Simulation summary

At the DFT-r2SCAN level, Mn2Cu3Al (space group R-3m) shows a bulk modulus B_0 of 121 GPa.

According to HSEsol, RbAgCl3 (space group I4/mmm) has a computed band gap of 0.00 eV.